Simulation summary

r2SCAN predicts that Sc3RuC4 (Immm) (relaxed using the r2SCAN functional, a the shortest axis and c the longest) (remark: the lattice has imaginary phonons at 295 K in one or more functionals) has a G/A (ballistic) across (001) of 0.155 ×10¹⁵ S/m², a G/A (ballistic) across (100) of 0.376 ×10¹⁵ S/m², a G/A (ballistic) across (010) of 0.461 ×10¹⁵ S/m², a G/A (ballistic) across (110) of 0.374 ×10¹⁵ S/m², a G/A (ballistic) across (101) of 0.367 ×10¹⁵ S/m² and a G/A (ballistic) across (011) of 0.440 ×10¹⁵ S/m². r2SCAN predicts that TiIrSi (Pnma) (r²SCAN geometry, b < a < c setting) has a G/A (ballistic) across (001) of 0.452 ×10¹⁵ S/m², a G/A (ballistic) across (100) of 0.369 ×10¹⁵ S/m², a G/A (ballistic) across (010) of 0.453 ×10¹⁵ S/m², a G/A (ballistic) across (110) of 0.411 ×10¹⁵ S/m², a G/A (ballistic) across (101) of 0.430 ×10¹⁵ S/m² and a G/A (ballistic) across (011) of 0.454 ×10¹⁵ S/m². r2SCAN gives tungsten digermanide (WGe2) (Pnma) (r²SCAN geometry, b < a < c setting) a G/A (ballistic) across (001) of 0.0947 ×10¹⁵ S/m², a G/A (ballistic) across (100) of 0.0877 ×10¹⁵ S/m², a G/A (ballistic) across (010) of 0.120 ×10¹⁵ S/m², a G/A (ballistic) across (110) of 0.114 ×10¹⁵ S/m², a G/A (ballistic) across (101) of 0.0960 ×10¹⁵ S/m² and a G/A (ballistic) across (011) of 0.118 ×10¹⁵ S/m². r2SCAN gives hafnium silicon telluride (HfSiTe) (P4/nmm) (r2SCAN-relaxed structure) (remark: without dispersion, so weakly bound layers or chains may lie too far apart) a G/A (ballistic) across (001) of 0.0613 ×10¹⁵ S/m², a G/A (ballistic) across (100) of 0.337 ×10¹⁵ S/m², a G/A (ballistic) across (110) of 0.318 ×10¹⁵ S/m², a G/A (ballistic) across (101) of 0.319 ×10¹⁵ S/m² and a G/A (ballistic) across (111) of 0.309 ×10¹⁵ S/m². r²SCAN+SOC predicts that SrZn2 (Imma) (r²SCAN meta-GGA geometry, axes labelled b, c, a from longest to shortest) has a G/A (ballistic) across (001) of 0.373 ×10¹⁵ S/m², a G/A (ballistic) across (100) of 0.364 ×10¹⁵ S/m², a G/A (ballistic) across (010) of 0.380 ×10¹⁵ S/m², a G/A (ballistic) across (110) of 0.369 ×10¹⁵ S/m², a G/A (ballistic) across (101) of 0.372 ×10¹⁵ S/m² and a G/A (ballistic) across (011) of 0.374 ×10¹⁵ S/m². PBEsol gives LiCu2Si (Fm-3m) (remark: not checked against measurements) a G/A (ballistic) across (001) of 0.824 ×10¹⁵ S/m², a G/A (ballistic) across (110) of 0.824 ×10¹⁵ S/m², a G/A (ballistic) across (111) of 0.844 ×10¹⁵ S/m² and a mean ballistic G/A, averaged over all planes of 0.831 ×10¹⁵ S/m². r2SCAN gives Cu3Au-type TiIr3 (remark: not checked against measurements) a G/A (ballistic) across (001) of 0.957 ×10¹⁵ S/m², a G/A (ballistic) across (110) of 0.913 ×10¹⁵ S/m², a G/A (ballistic) across (111) of 0.929 ×10¹⁵ S/m² and a mean ballistic G/A, averaged over all planes of 0.933 ×10¹⁵ S/m². PBEsol predicts that Sc3Ni4Si4 (Immm) (r2SCAN structure, axes a < b < c) has a G/A (ballistic) across (111) of 0.403 ×10¹⁵ S/m². r²SCAN+SOC predicts that Mg2Ir5B2As (P4/mbm) (r2SCAN structure) has a G/A (ballistic) across (001) of 0.567 ×10¹⁵ S/m², a G/A (ballistic) across (100) of 0.222 ×10¹⁵ S/m², a G/A (ballistic) across (110) of 0.228 ×10¹⁵ S/m², a G/A (ballistic) across (101) of 0.542 ×10¹⁵ S/m² and a G/A (ballistic) across (111) of 0.521 ×10¹⁵ S/m². LAK predicts that B82-Zr2Al (P63/mmc) (r2SCAN-relaxed structure) has a G/A (ballistic) across (0001) of 0.696 ×10¹⁵ S/m², a G/A (ballistic) across (10-10) of 0.497 ×10¹⁵ S/m², a G/A (ballistic) across (11-20) of 0.498 ×10¹⁵ S/m² and a G/A (ballistic) across (10-11) of 0.585 ×10¹⁵ S/m². LAK predicts that LuPtGa (Pnma) (r²SCAN geometry, b < a < c setting) has a G/A (ballistic) across (001) of 0.383 ×10¹⁵ S/m², a G/A (ballistic) across (100) of 0.587 ×10¹⁵ S/m², a G/A (ballistic) across (010) of 0.523 ×10¹⁵ S/m², a G/A (ballistic) across (110) of 0.570 ×10¹⁵ S/m², a G/A (ballistic) across (101) of 0.540 ×10¹⁵ S/m² and a G/A (ballistic) across (011) of 0.497 ×10¹⁵ S/m². PBEsol predicts that CaPtGe2 (Immm) (relaxed using the r2SCAN functional, a the shortest axis and c the longest) has a G/A (ballistic) across (111) of 0.399 ×10¹⁵ S/m².